{"formula": "AgIr2S4", "sg": "Fd-3m", "xc": "r2SCAN", "average Bader volume of Ag [Å^3]": 21.6, "average Bader volume of Ir [Å^3]": 15.9, "average Bader volume of S [Å^3]": 19.1}
{"formula": "rubidium indium diselenide (RbInSe2)", "sg": "C2/c", "xc": "r²SCAN+rVV10", "average Bader volume of Rb [Å^3]": 29.5, "average Bader volume of In [Å^3]": 20.7, "average Bader volume of Se [Å^3]": 41.1}
{"formula": "barium rhodium oxide Ba2RhO4", "sg": "I4_1/acd", "xc": "r2SCAN", "average Bader volume of Ba [Å^3]": 22.6, "average Bader volume of Rh [Å^3]": 10.7, "average Bader volume of O [Å^3]": 12.8}
{"formula": "vanadium platinum carbide V3PtC", "sg": "Pm-3m", "xc": "r2SCAN", "average Bader volume of V [Å^3]": 9.4, "average Bader volume of Pt [Å^3]": 23.6, "average Bader volume of C [Å^3]": 10.5}
{"formula": "ScPt", "sg": "Cmcm", "xc": "r2SCAN", "average Bader volume of Sc [Å^3]": 10.2, "average Bader volume of Pt [Å^3]": 26.0}
{"formula": "Mg-Pt-In compound Mg11Pt4In9", "sg": "Cmmm", "xc": "r2SCAN", "average Bader volume of Mg [Å^3]": 6.7, "average Bader volume of Pt [Å^3]": 31.7, "average Bader volume of In [Å^3]": 32.3}
{"formula": "Co-Rh-Sn compound CoRhSn4", "sg": "C2/c", "xc": "r2SCAN", "average Bader volume of Co [Å^3]": 15.4, "average Bader volume of Rh [Å^3]": 19.4, "average Bader volume of Sn [Å^3]": 23.2}
{"formula": "C17H13NO", "sg": "P-1", "xc": "r²SCAN+rVV10", "average Bader volume of C [Å^3]": 10.7, "average Bader volume of H [Å^3]": 6.2, "average Bader volume of O [Å^3]": 17.3, "average Bader volume of N [Å^3]": 13.3}